Formula; Space group; System; Functional; Remark; Result
(1 0 0) cubic Co4SnS8 surface; F-43m, #216; 2 S termination above 2 Co, from the bulk band edges; DFT-HSE06; -; electron affinity 4.92 eV
hexagonal LaZnSn; P63/mmc, #194; neutral Zn vacancy, Zn-rich regime; DFT-r2SCAN; -; formation energy 1.11 eV
orthorhombic MgGeN2; Pna21; N vacancy, site 4a at 0.1 0.14 0.41, in the growth that favours it most; r2SCAN with HSE06 band edges; -; formation energy with Fermi level in mid gap 1.71 eV
orthorhombic MgCrO4; Cmcm, #63; P-for-Cr substitution; r2SCAN with HSE06 band edges; further charges may be stable; "transition level above valence band (0/-1) 1.99 eV; transition level below conduction band (0/-1) 1.80 eV"
(1 3 0) orthorhombic Sc4GeS2 surface; Cmcm, #63; ScGe termination above 2 Sc; DFT-r2SCAN; -; tensile surface stress averaged over directions 1.3 N/m
orthorhombic Mo2C; -; dilute Bi solute; DFT-r2SCAN; "it replaces Mo; with a chemical potential of -0.08 eV for the replaced atom"; heat of solution from its element 5.33 eV
(1 0 0) cubic Pr3InO surface; Pm-3m, #221; PrIn termination above Pr2O; DFT-r2SCAN; -; work function 2.75 eV
CaGeO3; P-1; V on Ge's site, site 2i at 0.28 0.77 0.5; r2SCAN with HSE06 band edges; -; "unpaired electrons (charge +1) 0.00; unpaired electrons (charge 0) 1; unpaired electrons (charge -2) 1"
monoclinic SnPO3F; P21/c, #14; Pr-for-Sn substitution; r2SCAN+rVV10 with HSE06 band edges; -; emission width at 300 K (hole capture at charge 0) 0.68 eV
monoclinic TlNbOBr4; C2, #5; neutral Tl vacancy, Tl-rich regime; r2SCAN+rVV10; -; unrelaxed formation energy 2.73 eV
orthorhombic YVO4; Cmcm, #63; F-for-O substitution, Wyckoff position 8f (0, 0.26, 0.06), at the chemical potential limit most favorable to the defect; r2SCAN with HSE06 band edges; further charges may be stable; formation energy with Fermi level in mid gap 0.18 eV
(2 1 -1) monoclinic LuYO3 surface; C2, #5; 3 O termination above 6 O, from the bulk band edges; DFT-r2SCAN; -; electron affinity 1.64 eV
(01-15) rhombohedral BiSiTe3 surface; R-3, #148; Te termination above Te, Bi, Si and Te, from the bulk band edges; DFT-HSE06; -; ionization energy 5.21 eV
SrO3; Aea2; self-trapped hole; DFT-r2SCAN; -; "trapping energy 0.87 eV; level above valence band 2.12 eV; distortion energy 1.25 eV; hopping barrier 0.42 eV"
(1 0 1) monoclinic BiS2 surface; P21, #4; S termination above Bi, from the bulk band edges; DFT-HSE06; -; ionization energy 5.67 eV
Co8Zn; I4/mmm; (110) surface, ending in 3 Co over 3 Co and, on the other side, ending in Co2Zn over 3 Co; DFT-r2SCAN; -; "mean surface energy 2.15 J/m²; mean tensile surface stress averaged over directions 2.2 N/m"
Ta2.25Cr0.75B4; Immm, #71; random alloy; DFT-r2SCAN; -; mean sizes of spin moments in atomic spheres (Cr) 1.92 μB
(1 0 1) orthorhombic Y2ScN3 surface; Immm, #71; YN termination above ScN, from the bulk band edges; DFT-HSE06; -; electron affinity 2.58 eV
(1 1 0) cubic NiSi64 surface; P-43m, #215; NiSi16 termination above 16 Si; DFT-r2SCAN; -; work function 4.88 eV
MgMo3S4; P-1; Cl on S's site, site 2i at 0.21 0.67 0.2; r2SCAN with HSE06 band edges; -; "unpaired electrons (charge +1) 0.00; unpaired electrons (charge 0) 1"
(1 1 -1) monoclinic AgAlTeS surface; Cc, #9; Te termination above Al, from the bulk band edges; r2SCAN+rVV10; -; electron affinity 3.86 eV
hexagonal perovskite Ba5Ta4O15; -; neutral O vacancy, Wyckoff position 6i (0.16, 0.84, 0.39), O-rich limit; DFT-r2SCAN; -; formation energy 6.37 eV
α-quartz GeO2; -; O-vacancy-assisted migration of O-site N, q = -1; DFT-HSE06; "At the highest saddle the closed shell isn't the lowest electronic state; this method missed its lab check"; migration barrier (in all three dimensions) 3.69 eV
MoP; I41md; -; DFT-r2SCAN; -; formation energy -0.66 eV per atom
ferroelectric orthorhombic HfO2; -; defect pair of a Mg-for-Hf substitution and a Ti-for-Hf substitution; DFT-HSE06; "the host may rearrange around Mg_Hf–Ti_Hf(+1); a lower state of Mg_Hf–Ti_Hf(+1) may be missing; the host may rearrange around Mg_Hf(+1)"; binding energy (positive if they attract) (Mg_Hf(+1) + Ti_Hf(0) → Mg_Hf–Ti_Hf(+1)) 0.92 eV
orthorhombic GaTeCl; Pnnm, #58; Te-on-Ga antisite defect; r2SCAN+rVV10 with HSE06 band edges; further charges may be stable; "unpaired electrons (charge +3) 0.00; unpaired electrons (charge +1) 0.00; unpaired electrons (charge 0) 1; unpaired electrons (charge -1) 0.00; unpaired electrons (charge -2) 1; unpaired electrons (charge -3) 0.00"
tetragonal ordered Mg0.5Zn0.5Te; I-42d, #122; Al-for-Zn substitution; r2SCAN+rVV10 with HSE06 band edges; further charges may be stable; "transition level above valence band (+1/-1) 2.40 eV; transition level below conduction band (+1/-1) 0.40 eV"
(1 1 0) cubic Na3PSe4 surface; -; half a plane of Na termination above Se; DFT-r2SCAN; -; surface energy 0.28 J/m²
Pb2(BO3)Br; P321; self-trapped hole; DFT-r2SCAN; -; "trapping energy 0.38 eV; level above valence band 1.23 eV; distortion energy 0.85 eV; hopping barrier 0.22 eV"
Ti4GeSi3; P21/m; neutral Ge vacancy, Ge-rich; DFT-r2SCAN; -; formation energy 2.54 eV
(1 1 0) monoclinic Ba2(O2)F2 surface; C2/m, #12; BaF termination above O, from the bulk band edges; DFT-HSE06; -; electron affinity -1.23 eV
(1 0 -1) monoclinic YAgSn2Se4 surface; P2/m, #10; half a plane of AgSnSe2 termination above YSnSe2; r2SCAN+rVV10; -; surface energy 0.39 J/m²